First-principles data

antiperovskite Ca3SnO (space group Pm-3m), -0.75% uniaxial strain along [111] by LDA -> E(ε) − E(0) 0.544 meV atom⁻¹, axial stress under uniaxial loading (tensile positive) -1.001 GPa
sodium bismuth sulfide (space group P4/mmm) by PET-OMAD-S (machine-learned potential) -> energy relative to the R-3m phase 87.28 meV atom⁻¹